Mn2Pt9Sn (P4/mmm) | r²SCAN | occupation n_3d per Mn atom: 5.5 | centre of gravity of the occupied Mn 3d states with respect to the Fermi energy: -2.89 eV | occupation n_5d per Pt atom: 9.0 | centre of gravity of the occupied Pt 5d states with respect to the Fermi energy: -3.43 eV | occupation n_5s per Sn atom: 1.4 | centre of gravity of the occupied Sn 5s states with respect to the Fermi energy: -8.19 eV